Simulation summary

Within GGA-PBEsol, the (10-10) Mg3VRh4 surface (space group R-3m) (3.7 Å film) is found to have a near-Fermi-level density of states (DOS, window half-width ≈ 0.2 eV) of 0.662 states/eV per atom. Within MACE-MPA-0 (machine-learned potential), Sc6Sn2O (space group P-3m1) is found to have an atomic volume of 20.1 Å^3/atom.